{"compound": "ordered YTa₀.₅Nb₀.₅O₄", "space_group": "#2", "method": "DFT-PBEsol", "remark": "doubtful: the cell and its end members may not have kept one structure", "energy relative to the composition-weighted average of YNbO₄ and YTaO₄ in their P21/c forms [meV atom⁻¹]": 0.113}